Task: estimate the GGA-PBEsol result for triclinic CdZn₃Be₂Se₄Te₂ (P1).
Answer: formation energy -0.55 eV per atom

Q: What does PET-OMAD-S (machine-learned potential) give for monoclinic ReVSb₄ (Cm)?
A: The formation energy is 0.06 eV per atom.

Q: What does rMS-RPBEl give for tetragonal RuBaAs (P4/nmm)?
A: The formation energy is -0.69 eV per atom.

Q: What does optB88-vdW give for tetragonal CoLaBaO₄ (I4mm) (remark: doubtful: it includes the strain energy of another functional's geometry)?
A: The formation energy is -2.68 eV per atom.

Q: What does DFT-LDA give for monoclinic SrBaC₂O₆ (Pm)?
A: The formation energy is -2.62 eV per atom.

Q: What does r2SCAN+SOC give for tetragonal Ga₄InP₃As₂ (I-4m2)?
A: The formation energy is -0.45 eV per atom.

Task: estimate the GGA-PBEsol result for monoclinic Ca₂C₃ (C2/m).
Answer: formation energy -0.17 eV per atom

Q: What does rev-vdW-DF2 give for tetragonal Hg₂SiTe₄ (I-42m) (remark: doubtful: it includes the strain energy of another functional's geometry)?
A: The formation energy is -0.04 eV per atom.

Q: What does SevenNet-l3i5 (machine-learned potential) give for orthorhombic Pt₃La₂Si (Pmm2)?
A: The formation energy is -1.11 eV per atom.

Q: What does HSE06 hybrid DFT give for RhCu2Al (I4/mmm)?
A: The formation energy is -0.42 eV per atom.

Q: What does PET-MAD-S 1.6 (machine-learned potential) give for Cu3AlS4 (I-42m)?
A: The formation energy is -0.65 eV per atom.

Q: What does GGA-PBEsol give for cubic VHf₃N (Pm-3m)?
A: The formation energy is -0.65 eV per atom.